{"formula": "Ni2Si", "sg": "Pnma", "case": "free-standing (010) slab, 0.92 nm thick,, thickness of 5 atomic planes", "xc": "r2SCAN meta-GGA", "relaxed interlayer distance between layers 1 and 2 from the top [Å]": 1.838, "relaxed interlayer distance between layers 2 and 3 from the top [Å]": 1.842, "relaxed interlayer distance between layers 3 and 4 from the top [Å]": 1.842}
{"formula": "WC", "sg": "P-6m2", "case": "free-standing (0001) slab, 1.28 nm thick,, 9 atomic layers, W-terminated on both sides, ordered O adlayer of 6.8 atoms/nm² on the top surface", "xc": "r2SCAN meta-GGA", "relaxed interlayer distance between layers 1 and 2 from the top [Å]": 1.380, "relaxed interlayer distance between layers 2 and 3 from the top [Å]": 1.435, "relaxed interlayer distance between layers 3 and 4 from the top [Å]": 1.417}